| crystal | symmetry | case | functional | remark | result | experiment |
|---|---|---|---|---|---|---|
| orthorhombic CuP | Cmcm, no. 63 | on the lattice of RuP | rev-vdW-DF2 | doubtful | average Fermi velocity 7.057 10⁵ m/s | - |
| trigonal Li3Hf2ZrSe6 | P-31m, no. 162 | - | r2SCAN meta-GGA | - | N(E) within ~0.4 eV of E_F 0.381 states/eV per atom; max. Γ phonon freq. (computed cell) 314.1 cm^-1; mixing energy relative to LiZrSe2 and LiHfSe2 in the P-3m1 structure -2.000 meV/atom | - |
| monoclinic LiH2I | P21/m, no. 11 | - | r²SCAN+D4 | - | electron band mass 0.58 mₑ | - |
| hexagonal BaO | P63/mmc, no. 194 | started as wurtzite | GGA-PBEsol | - | G_Hill 14.55 GPa; E_VRH 40.52 GPa; E − E_rocksalt 28.22 meV/atom; Voigt-Reuss-Hill Poisson ratio ν_VRH 0.392 | BaO (rock salt, Fm-3m): shear modulus = 36.7 GPa (280 K, adiabatic, Hill average of single-crystal constants, ultrasonic pulse), Poisson's ratio = 0.282 (280 K, adiabatic, Hill average of single-crystal constants, ultrasonic pulse) |